Relaxed structures from a DFT study of interstitial H near the interface of amorphous SiO2 on β-Ga2O3(010)

They can include metastable forms and reference structures, such as a clean host or a free molecule. Learned potentials proposed many of the starting structures, and made any amorphous part.

A periodic cell (Ga64HO176Si40, charge -1), relaxed in HSE06:
281
Lattice="12.2476 0 0 -2.7362 11.2917 0 0 0 24.9266" pbc="T T T"
O 1.198 3.131 0.129
O 8.727 5.119 0.329
O 9.946 2.731 0.433
Ga 6.735 5.252 0.545
Ga 9.76 6.722 0.515
Ga 0.125 4.506 0.619
O 7.848 10.555 0.574
Ga 4.106 0.887 0.68
O 6.138 1.307 0.813
O 5.431 4.117 0.799
O 8.424 8.086 0.804
O 3.934 9.656 0.77
Ga 2.803 6.236 0.947
O 4.756 7.147 0.852
O 2.19 0.656 1.02
O 0.506 8.786 0.962
Ga 5.539 10.344 1
Ga -2.225 11.256 1.018
O 0.924 6.01 1.151
O -1.574 6.828 2.1
O -0.786 4.084 2.225
Ga 0.406 7.45 2.211
Ga 2.867 9.476 2.192
O -2.22 9.825 2.223
O -0.009 1.218 2.325
O 3.795 2.13 2.341
Ga 4.479 3.85 2.252
O 6.976 5.956 2.322
Ga 7.088 1.54 2.393
O 7.846 3.218 2.405
Ga 9.726 3.377 2.427
O 3.197 5.146 2.428
Ga 5.683 7.266 2.429
O 2.444 7.644 2.395
O 6.364 9.005 2.379
O 1.782 10.931 2.353
O 8.363 0.204 2.494
Ga 1.895 1.783 2.453
Ga 8.295 9.115 2.51
Ga 0.274 4.321 3.741
Ga 7.23 4.598 3.747
Ga 9.839 6.57 3.733
Ga -1.059 9.946 3.707
Ga 11.243 0.909 3.805
O 1.532 2.985 3.833
O 9.226 4.817 3.79
O 0.056 8.507 3.783
O 3.954 9.636 3.808
O 2.288 0.418 3.893
Ga 4.311 0.676 3.864
O 6.118 1.314 3.918
O 9.995 2.24 3.873
O 5.423 3.998 3.865
O 0.885 6.044 3.924
Ga 2.88 6.34 3.893
O 4.74 6.957 3.939
O 8.589 7.913 3.884
Ga 5.776 10.235 3.93
O 7.838 10.463 3.906
Ga 1.798 1.732 5.33
O -0.699 4.044 5.291
O -1.463 6.74 5.309
Ga 0.384 7.345 5.34
Ga 2.987 9.39 5.337
O -2.034 9.725 5.303
O -0.029 1.106 5.359
Ga 7.129 1.459 5.432
O 3.775 1.996 5.376
O 7.75 3.198 5.378
Ga 9.712 3.456 5.36
Ga 4.404 3.77 5.39
O 3.175 5.135 5.408
O 7.013 5.714 5.354
Ga 5.779 7.065 5.441
O 2.368 7.633 5.398
O 6.348 8.855 5.392
Ga 8.363 9.127 5.39
O 1.748 10.747 5.389
O 8.323 0.07 5.453
O 9.973 2.203 6.824
O 1.552 2.894 6.822
Ga 0.325 4.253 6.792
O 9.23 4.733 6.833
Ga 9.782 6.51 6.834
O 8.588 7.904 6.845
Ga -1.045 9.877 6.849
O 2.304 0.364 6.901
Ga 4.272 0.619 6.897
Ga 11.207 0.867 6.864
O 6.084 1.208 6.928
Ga 7.223 4.493 6.85
O 0.906 6.001 6.903
Ga 2.921 6.281 6.926
O 0.125 8.476 6.903
O 3.952 9.562 6.91
Ga 5.805 10.121 6.902
O 7.843 10.409 6.892
O 5.375 3.922 6.961
O 4.787 6.864 6.969
Ga 1.784 1.696 8.273
O 7.743 3.081 8.336
Ga 9.749 3.337 8.315
O -0.664 3.952 8.307
Ga 8.345 9.086 8.342
O 8.301 0.032 8.419
O -0.007 0.989 8.386
O 3.151 5.09 8.444
O 7.1 5.672 8.386
O -1.491 6.634 8.398
Ga 0.36 7.238 8.421
O 2.347 7.591 8.418
O 6.332 8.817 8.405
Ga 2.946 9.354 8.443
O -2.046 9.635 8.388
Ga 7.054 1.369 8.472
O 3.756 1.998 8.467
Ga 5.83 7.003 8.497
O 1.732 10.74 8.474
Ga 4.443 3.789 8.584
O 10.103 2.092 9.829
O 1.444 2.751 9.809
Ga 0.29 4.17 9.835
O 9.328 4.558 9.756
O 8.524 7.799 9.76
Ga 4.199 0.708 9.936
Ga 11.276 0.738 9.935
Ga 7.365 4.353 9.865
O 0.896 5.888 9.929
Ga 2.894 6.294 9.944
Ga 9.714 6.383 9.888
Ga -1.07 9.695 9.944
Ga 5.788 10.126 9.851
O 7.821 10.355 9.873
O 2.285 0.171 9.985
O 6.022 1.199 9.999
O 4.79 6.881 9.987
O -0.057 8.215 10.024
O 3.931 9.601 9.976
O 5.519 4.111 10.061
O 7.863 3.091 11.224
Ga 1.774 1.617 11.253
Ga 9.733 3.19 11.29
O 3.487 5.052 11.323
Ga 5.303 5.74 11.348
O 2.39 7.537 11.319
Ga 8.13 8.752 11.293
O 3.612 1.858 11.405
O -0.634 3.806 11.421
O 7.234 5.708 11.385
O 9.908 9.573 11.391
O 8.151 0.12 11.484
Ga 6.985 1.553 11.548
O 6.311 9.163 11.497
O 0.073 0.807 11.596
Ga 0.598 7.137 11.639
Ga 3.065 9.192 11.583
O 9.847 6.155 11.695
O 1.615 10.338 11.859
Ga 3.457 3.504 12.166
O 1.654 3.138 12.541
Si 8.41 6.237 12.466
Si -2.247 10.754 12.497
Si 5.561 10.172 12.567
O -0.055 8.455 12.731
Si 0.312 4.111 12.768
O 0.612 5.657 12.761
O 8.132 7.767 12.82
O 9.826 2.324 12.89
O -0.708 11.033 12.889
O 5.922 1.559 12.984
O 4.165 9.545 12.976
Si 0.534 9.903 13.006
O 5.08 6.266 13.106
O 4.612 3.761 13.708
O 9.032 10.438 13.704
O 8.489 5.295 13.771
O 6.435 10.654 13.811
O -0.37 3.457 14.072
Si 5.741 2.552 14.188
Si 10.534 2.569 14.296
Si 4.557 5.399 14.31
O 1.028 9.955 14.546
O 7.091 3.276 14.594
Si 7.784 10.884 14.652
O 3.019 5.537 14.819
O 10.797 1.133 15.017
Si 8.298 4.269 14.99
O 9.61 3.418 15.304
O 5.069 1.826 15.436
O 5.549 5.458 15.553
O 1.3 7.479 15.634
Si 1.247 9.096 15.89
O 7.676 9.951 15.948
Si 2.35 6.318 16.089
O 7.951 5.015 16.37
O 7.057 7.433 16.403
O 2.661 9.543 16.523
Si 6.645 5.908 16.647
O 5.176 9.247 16.596
O 3.611 7.1 16.754
Si 6.743 8.952 16.801
Si 4.643 2.022 16.966
O 0.146 9.465 17.012
O 3.127 1.491 17.071
O 1.668 5.252 17.125
Si 3.815 8.651 17.196
O 4.722 3.582 17.398
O 5.604 1.195 17.964
O 6.119 5.619 18.151
O 0.841 1.857 18.329
O 10.561 2.086 18.373
O 6.985 9.102 18.369
Si 2.367 1.393 18.492
O 8.009 1.98 18.51
O 8.832 10.93 18.486
Si -0.005 9.669 18.614
Si 5.296 4.35 18.72
O -0.487 5.361 18.741
Si 1.122 5.458 18.663
O 3.707 8.627 18.812
Si 11.768 1.183 18.931
O 1.618 6.951 18.972
O -1.187 8.676 19.04
O -0.407 11.172 18.995
Si 6.546 1.75 19.162
Si 9.302 2.637 19.212
O 9.435 4.238 19.301
Si 7.863 9.964 19.376
O 3.142 2.346 19.527
O 1.331 9.411 19.483
O 6.127 3.264 19.58
Si 2.379 8.193 19.648
O 4.126 4.817 19.716
O 1.641 4.438 19.815
Si 10.572 5.252 19.838
O 9.805 6.644 20.014
Si 10.114 8.195 20.235
Si 3.03 3.764 20.314
O 8.713 8.954 20.27
O 6.459 0.744 20.401
O 6.936 10.835 20.362
O 11.694 1.149 20.562
O 9.305 2.105 20.739
Si 10.204 0.842 21.205
O 2.705 7.778 21.154
O -1.017 4.886 21.281
O -1.428 8.507 21.641
Si 5.751 0.383 21.822
O 4.258 0.978 21.823
O 3.271 3.436 21.871
O 3.177 10.098 22.068
Si 2.914 8.582 22.547
O 10.099 0.593 22.742
Si 11.105 4.232 22.741
Si 3.463 2.042 22.779
O -0.218 2.913 22.796
O 1.935 1.502 22.949
O 9.531 3.837 22.932
O 6.578 1.131 22.974
O 4.221 7.891 23.23
Si -1.855 8.68 23.175
O 8.857 9.285 23.354
O 1.587 8.424 23.451
Si 0.781 2.158 23.828
O 10.349 7.258 23.871
O -0.812 9.682 23.87
O 6.458 6.402 24.046
O -0.859 5.012 24.119
O 4.089 2.214 24.221
O 7.54 3.065 24.34
Si 5.355 7.542 24.302
Si 7.061 1.512 24.419
Si 9.001 3.717 24.432
H 3.002 5.836 24.405
O 6.281 8.957 24.397
Si 0.727 9.426 24.448
O 1.533 10.784 24.442
O -0.123 0.937 24.474
Ga 10.233 0.968 24.48
Si 7.886 9.156 24.611
O 8.389 0.593 24.786

A periodic cell (Ga64HO176Si40, charge -1), relaxed in HSE06:
281
Lattice="12.2476 0 0 -2.7362 11.2917 0 0 0 24.9266" pbc="T T T"
O 1.178 3.167 0.232
O 8.667 5.114 0.271
Ga 2.809 5.721 0.347
Ga 9.79 6.678 0.445
O 9.93 2.716 0.462
Ga 6.686 5.275 0.479
O 7.913 10.557 0.559
O 5.369 4.084 0.696
Ga 0.079 4.556 0.705
O 6.124 1.296 0.833
O 4.781 7.194 0.8
O 8.441 8.066 0.763
O 3.896 9.718 0.811
Ga 4.149 0.695 0.938
O 2.203 0.647 1.038
O 0.579 8.882 0.975
Ga 5.545 10.297 1.037
Ga -2.225 11.241 1.017
O 0.953 6.061 1.066
O -1.571 6.781 2.035
Ga 4.463 3.859 2.247
Ga 0.537 7.48 2.175
O -2.216 9.809 2.218
O -0.003 1.199 2.334
O 3.814 2.107 2.311
O -0.791 4.056 2.281
O 6.9 5.897 2.266
Ga 2.922 9.425 2.281
Ga 7.097 1.508 2.43
O 7.831 3.193 2.399
O 3.163 5.098 2.352
Ga 5.642 7.253 2.387
O 6.379 8.988 2.36
O 8.381 0.187 2.513
Ga 1.893 1.777 2.47
Ga 9.714 3.356 2.454
Ga 8.313 9.07 2.493
O 1.813 10.894 2.456
O 2.372 7.742 2.653
Ga 7.232 4.59 3.729
Ga 9.889 6.549 3.687
Ga -1.071 9.917 3.713
Ga 11.246 0.883 3.814
O 5.434 3.956 3.836
Ga 0.285 4.286 3.786
O 9.215 4.803 3.774
Ga 2.874 6.288 3.791
O -0.017 8.448 3.773
O 2.301 0.388 3.904
O 9.987 2.208 3.887
O 1.545 2.948 3.863
O 0.893 5.994 3.939
O 4.74 6.932 3.914
O 8.607 7.875 3.866
O 4.006 9.647 3.873
O 7.851 10.432 3.903
Ga 4.32 0.642 3.974
O 6.125 1.282 3.954
Ga 5.817 10.227 3.962
O -0.702 3.995 5.319
O 7.001 5.685 5.335
O -1.455 6.69 5.293
Ga 0.395 7.313 5.322
O -2.042 9.71 5.312
O -0.029 1.079 5.369
Ga 1.799 1.694 5.356
O 3.784 1.969 5.389
O 7.754 3.171 5.386
Ga 9.71 3.422 5.378
Ga 4.409 3.753 5.372
O 3.19 5.115 5.371
Ga 5.77 7.042 5.417
O 6.367 8.828 5.394
Ga 8.372 9.083 5.386
Ga 3.004 9.334 5.37
O 1.76 10.701 5.446
O 8.362 0.064 5.485
Ga 7.145 1.431 5.466
O 2.363 7.602 5.464
O 9.973 2.172 6.842
O 1.559 2.86 6.842
Ga 0.329 4.219 6.814
Ga 7.222 4.473 6.842
O 9.228 4.706 6.836
Ga 9.797 6.478 6.82
O 8.601 7.871 6.844
O 2.31 0.334 6.914
Ga 11.209 0.838 6.877
O 5.378 3.89 6.948
O 0.905 5.962 6.917
Ga 2.918 6.26 6.889
O 0.109 8.437 6.9
O 3.973 9.544 6.938
Ga -1.045 9.845 6.854
Ga 5.822 10.1 6.921
O 7.853 10.377 6.904
Ga 4.281 0.583 6.955
O 6.092 1.174 6.954
O 4.792 6.844 6.952
Ga 1.79 1.663 8.296
O 7.744 3.057 8.345
Ga 9.748 3.312 8.325
O -0.665 3.921 8.324
Ga 8.354 9.055 8.341
O 8.319 0.015 8.44
O -0.007 0.966 8.401
O 3.159 5.073 8.425
O 7.098 5.65 8.378
O -1.488 6.604 8.393
Ga 0.361 7.211 8.415
O 2.343 7.572 8.432
O 6.344 8.793 8.413
O -2.043 9.615 8.396
Ga 7.063 1.344 8.496
O 3.765 1.963 8.485
Ga 5.828 6.98 8.479
Ga 2.957 9.324 8.461
O 1.734 10.704 8.514
Ga 4.442 3.765 8.573
O 10.099 2.074 9.846
O 1.45 2.733 9.823
Ga 0.296 4.152 9.844
O 9.326 4.542 9.758
O 8.534 7.781 9.766
Ga 11.271 0.72 9.947
Ga 7.362 4.336 9.86
O 0.903 5.868 9.934
Ga 2.893 6.282 9.925
Ga 9.723 6.364 9.886
Ga 5.801 10.102 9.862
O 7.828 10.332 9.891
O 2.281 0.155 9.998
Ga 4.207 0.665 9.985
O 6.027 1.177 10.021
O 4.788 6.868 9.972
O -0.072 8.184 10.03
O 3.948 9.585 9.988
Ga -1.071 9.675 9.952
O 5.516 4.096 10.054
O 7.862 3.087 11.234
Ga 1.771 1.605 11.27
Ga 9.732 3.189 11.295
O 3.484 5.041 11.313
Ga 5.3 5.729 11.331
O 2.396 7.529 11.318
Ga 8.133 8.741 11.294
O 3.609 1.844 11.428
O -0.632 3.799 11.43
O 7.229 5.698 11.38
O 9.914 9.558 11.407
O 8.164 0.112 11.501
O 6.31 9.146 11.513
O 0.066 0.796 11.609
Ga 6.997 1.544 11.559
Ga 0.605 7.134 11.636
Ga 3.077 9.179 11.586
O 9.847 6.133 11.695
O 1.627 10.355 11.827
Ga 3.454 3.5 12.165
Si 8.407 6.223 12.459
Si -2.245 10.745 12.505
O 1.652 3.139 12.552
Si 5.565 10.162 12.579
O -0.022 8.469 12.731
Si 0.311 4.113 12.774
O 0.608 5.66 12.768
O 8.138 7.753 12.821
O 9.821 2.33 12.9
O -0.703 11.04 12.882
O 5.926 1.565 12.989
O 4.163 9.546 12.988
Si 0.551 9.925 12.988
O 5.067 6.275 13.084
O 4.612 3.772 13.714
O 9.047 10.434 13.726
O 8.48 5.279 13.763
O 6.446 10.638 13.823
O -0.372 3.465 14.082
Si 5.736 2.558 14.19
Si 10.534 2.575 14.302
Si 4.555 5.417 14.299
O 1.056 10.002 14.524
O 7.08 3.275 14.627
Si 7.792 10.888 14.661
O 3.018 5.556 14.817
O 10.802 1.138 15.019
Si 8.296 4.267 14.993
O 9.607 3.417 15.315
O 5.053 1.819 15.427
O 5.558 5.509 15.532
O 1.3 7.524 15.599
Si 1.257 9.139 15.868
O 7.681 9.977 15.973
Si 2.33 6.351 16.066
O 7.958 5.034 16.365
O 7.089 7.461 16.414
O 2.668 9.571 16.518
Si 6.659 5.939 16.628
O 5.179 9.245 16.602
O 3.587 7.116 16.758
Si 6.749 8.973 16.818
Si 4.62 2.047 16.947
O 3.097 1.535 17.048
O 0.149 9.511 16.986
O 1.599 5.305 17.093
Si 3.808 8.665 17.195
O 4.714 3.614 17.352
O 5.567 1.234 17.973
O 6.117 5.653 18.128
O 0.802 1.901 18.307
O 10.523 2.17 18.377
O 6.974 9.131 18.39
Si 2.327 1.434 18.461
O 7.964 2.085 18.5
O 8.779 11 18.483
Si 1.056 5.524 18.628
Si -0.015 9.712 18.587
Si 5.265 4.4 18.673
O -0.547 5.427 18.76
O 3.69 8.65 18.811
Si 11.724 1.252 18.924
O 1.57 7.01 18.94
O -1.194 8.712 19.011
O -0.433 11.214 18.968
Si 6.511 1.818 19.155
Si 9.263 2.707 19.225
O 9.397 4.304 19.364
Si 7.845 10.014 19.386
O 3.094 2.398 19.498
O 1.318 9.466 19.465
O 6.049 3.318 19.582
O 4.062 4.894 19.617
Si 2.349 8.232 19.633
O 1.578 4.492 19.767
Si 10.543 5.312 19.892
O 9.796 6.712 20.078
Si 2.98 3.844 20.226
Si 10.125 8.267 20.238
O 8.729 9.032 20.273
O 6.463 0.817 20.402
O 6.92 10.87 20.388
O 11.659 1.225 20.557
O 9.25 2.129 20.733
O 2.662 7.795 21.138
Si 10.176 0.892 21.212
O -1.04 4.936 21.334
O -1.389 8.616 21.622
Si 5.75 0.426 21.806
O 4.281 1.096 21.82
O 3.244 3.555 21.791
O 3.112 10.134 21.986
Si 2.897 8.623 22.513
Si 3.487 2.203 22.694
O 10.103 0.673 22.754
O -0.134 3.01 22.834
Si 11.088 4.255 22.787
O 9.536 3.77 22.937
O 6.584 1.076 23.006
O 2.029 1.621 23.061
O 4.222 7.974 23.189
Si -1.843 8.718 23.158
O 8.865 9.308 23.326
O 1.578 8.514 23.431
O 10.356 7.272 23.801
Si 0.808 2.224 23.897
O -0.823 9.713 23.904
O 6.411 6.394 23.957
O 4.223 2.468 24.105
O -0.983 4.995 24.218
O 7.537 3.006 24.344
Si 5.349 7.569 24.26
Si 7.084 1.449 24.449
Si 8.989 3.689 24.439
O 6.301 8.977 24.375
Si 0.736 9.497 24.447
O 1.484 10.912 24.412
O -0.091 0.972 24.472
Ga 10.255 0.966 24.506
H 4.673 3.264 24.539
Si 7.908 9.158 24.594
O 8.408 0.545 24.815
